DFT results

r2SCAN+rVV10 gives Y2PI2 (space group P-3m1, #164) an atomic volume of 31 Å^3/atom.
r²SCAN predicts that Ca2Rh5ZnAs2 (space group P4/mbm, #127) has an atomic volume of 16 Å^3/atom.
r²SCAN gives TiIrZn2 (space group Pmmn, #59) an atomic volume of 14 Å^3/atom.
r2SCAN+U+rVV10 predicts that KVBr4 (space group P-1, #2) has an atomic volume of 30 Å^3/atom.